Simulation summary

formula; theory; remark; result
AlGaN2(000-1) with a Ni overlayer; r2SCAN with HSE06 band edges; this method failed its lab check; "electron injection barrier 2.25 eV; hole injection barrier 1.93 eV"
Im-3m Cr(100)/P213 RuSi(100) stack; r2SCAN+rVV10; this method failed a lab check: work of separation; ideal work of separation (W_sep) 2.95 J/m^2
Pd5B2 on β-Ga2O3(100); r²SCAN; -; interface energy 1.80 J/m^2
Si(111) with a V3Si overlayer, with segregated Te; r²SCAN; -; interface energy 0.98 J/m^2
a-Er0.6Si0.4O1.7/GaN stack; r2SCAN with hybrid band edges; "a learned potential made the glass; this method failed a lab check: barrier for electrons; 4f levels left out"; conduction band step from GaN to Er0.6Si0.4O1.7 2.64 eV
InSb0.1875P0.8125/AlSb0.625P0.375 heterojunction, pseudomorphic on InP(001); HSE06 + spin-orbit coupling; -; "conduction band step from InSb0.1875P0.8125 to AlSb0.625P0.375 0.544 eV; valence band step from AlSb0.625P0.375 to InSb0.1875P0.8125 0.026 eV; calculated energy gap of InSb0.1875P0.8125 0.813 eV; calculated energy gap of AlSb0.625P0.375 1.383 eV"
R-3m B(01-12) on Pna21 CdP2(010); r2SCAN+rVV10 with HSE06 band edges; -; "valence band step from CdP2 to B 0.44 eV; conduction band step from CdP2 to B 0.37 eV"
Pm-3m ThTe(110) on P-4m2 Ga2AsP(100) [zincblende (110)]; r2SCAN+rVV10 with HSE06 band edges; this method failed a lab check: a barrier's change between two metals on one substrate; "electron injection barrier 0.95 eV; hole injection barrier 0.81 eV"